formula & symmetry & case & functional & substitutional energy [eV] \\
\hline
GeBi₂Te₄ & R3̄m & mercury substitutional on bismuth (Hg_Bi), site fraction 1/8 & rVV10 & 0.94 \\